- low-density a-InGaZnO4 model with ρ = 5.24 g·cm⁻³, O atom (bonded to 1 In, 2 Ga and 1 Zn; to 2 Ga and 1 Zn without the defect; 3.46 Å from the defect) at interstitial H (charge -1; as a hydroxyl; nearest metals Ga at 2.5 Å, In at 2.8 Å, Zn at 3.1 Å, Ga at 3.2 Å and Zn at 5.4 Å): DFT (r2SCAN) (remark: such values missed their lab check; a learned potential made the glass; it may ionize in a larger cell; metals trap two of the electrons, and in HSE06 such forms are almost never as stable as charge +1; includes a lasting rearrangement of the glass) ¹⁷O NMR quadrupolar coupling parameter C_Q -3.98 MHz, quadrupolar asymmetry parameter ηQ 0.55
- SiHBr2 adsorbed on the Mo(110) surface: RPBE//rev-vdW-DF2 (remark: the same calculation in rev-vdW-DF2 missed its lab check; some starts fell apart, so it may be short-lived) formation energy relative to HBr(g), SiH4(g) and H2(g) -2.45 eV
- SiO2(101) (α-cristobalite, single SiOH: 4.9 nm⁻²), C atom (in CH3Cl3Mo; bonded to 3 H and Mo) of the adsorbed product of the step O-MoCl4* + AlMe3 → O-MoMeCl3* + AlMe2Cl (earlier: MoCl5 binds at O-H and loses Cl as HCl), areal coverage of 0.61 per square nanometer: HSE06 ΔSCF on r²SCAN+rVV10 geometries (remark: not checked against measurements; the product may have lower forms) chemical shift of the carbon 1s binding energy relative to carbon bound to 3 H and Al in vapour-phase trimethylaluminium 0.72 eV
- monoclinic HfO2 (space group #14), Li at an interstitial site (Li(i)), charge 0, spin 1/2, about C1 symmetry, nucleus: Hf with 7 O at 2.05 to 2.26 Å, 5.62 Å from the atom with the most spin: r²SCAN on HSE06 geometries (remark: this charge is never the stable one) net unpaired spin inside the atomic Voronoi polyhedron 0.012 electrons